| crystal | theory | remark | result |
|---|---|---|---|
| elementary step *MoO2Br2 + *AlH2 → *AlH2Br + *MoO2Br on the Mo(110) surface | harmonic transition-state theory on rev-vdW-DF2 | this method missed its lab check on barriers; only an estimate, as no saddle converged | log10 of the forward rate constant in site⁻¹ s⁻¹ at 200 °C and unit coverages 4.1; log10 of the forward rate constant in site⁻¹ s⁻¹ at 300 °C and unit coverages 5.6; log10 of the forward rate constant in site⁻¹ s⁻¹ at 400 °C and unit coverages 6.6; log10 of the reverse rate constant in s⁻¹ at 300 °C, per site at unit coverages 7.7 |
| formation of cyclo[CH2CH2CH2CH2CH]* and H* from cyclo[CH2CH2CH2CH2CH2]* on the Ru(10-15) facet | harmonic transition-state theory on RPBE//rev-vdW-DF2 | the reactant is unbound in this method, so this means little | log10 of the forward rate constant in s⁻¹ at 200 °C 9.4; log10 of the forward rate constant in s⁻¹ at 300 °C 9.9; log10 of the forward rate constant in s⁻¹ at 400 °C 10.3 |